First-principles data

[r2SCAN+rVV10] otherwise clean Si(001)-2×1, reaction BH* → B* + H* (decomposition of an adsorbed fragment; the group's H moves to a surface Si atom that is two bonds from its site) bridging the two atoms of one dimer (Si and Si), 2.36 nm² cell: H-Si distance at the transition state (a bond that the reaction forms) = 1.63 Å, B-H distance at the transition state (a bond that the reaction breaks) = 2.01 Å, lower bound on the transition state's imaginary frequency = 849 cm-1